Crystal & Space group & Case & Theory & Computed E$_{g}$ [eV] \\
\hline
Ru3Ge & Fm-3m & on the lattice of Co3Ge & DFT-PBEsol & 0.00 \\